DFT results

| crystal | symmetry | case | method | result |
|---|---|---|---|---|
| C14H24N2NiO15P4 | C2/c | ε_biax = +1% in the (001) plane | DFT-LDA | maximum local spin moment 1.532 μB |
| Br6Rb2U | Fm-3m | ε_biax = +3% in the (001) plane | PBEsol+SOC | maximum local spin moment 1.658 μB; magnitude of the largest atomic orbital magnetic moment 3.353 μB |